First-principles data

Within RPBE, Pb7Bi4Se13 (space group C2/m, monoclinic) (remark: it relaxed far from the starting structure) is found to have a formation energy of -0.4 eV per atom. Within vdW-DF2, LaRu4Sb12 (space group Im-3, cubic) is found to have a formation energy of -0.2 eV per atom. Within r²SCAN-L, Ti5Si3 (space group P63/mcm) is found to have a formation energy of -0.7 eV per atom. As measured, it has a formation enthalpy of -138.4 kcal/mol (298 K). Within DFT-HSE06, anatase (titania) is found to have a formation energy of -3.2 eV per atom. In experiments on it, the formation enthalpy is -912.5 kJ/mol, or -3.152 eV/atom (anatase, 298 K). Within r²SCAN+D4, orthorhombic perovskite neodymium scandate is found to have a formation energy of -3.9 eV per atom. Within HSE06+D3, palmierite-type strontium orthophosphate is found to have a formation energy of -3.1 eV per atom. Experimentally, it has a formation enthalpy of -980 kcal/mol (298 K). NbI5 (niobium pentaiodide) (space group P-1, triclinic) was studied in r²SCAN+rVV10, corrected for spin-orbit coupling, where its formation energy equals -0.5 eV per atom. In the lab, NbI5 (phase not stated) shows a formation enthalpy of -270.3 kJ/mol (298 K). B20 osmium monosilicide was studied in MACE-MPA-0 (a learned potential that was trained on PBE), at its own relaxed structure and not DFT's, where its formation energy equals -0.4 eV per atom. Experiment gives OsSi (P213) a formation enthalpy of -65.2 kJ/mol (298 K). Within r²SCAN+D3, vacancy-ordered double perovskite rubidium hexabromostannate is found to have a formation energy of -1.4 eV per atom. Within r²SCAN0, filled skutterudite CeOs4P12 is found to have a formation energy of -0.8 eV per atom. CsCdAuS2 (space group Cmme, orthorhombic) was studied in r²SCAN0, where its formation energy equals -0.9 eV per atom. Within DFT-PBEsol, Pb2VO2(SeO3)2Cl (space group P21) is found to have a formation energy of -1.4 eV per atom.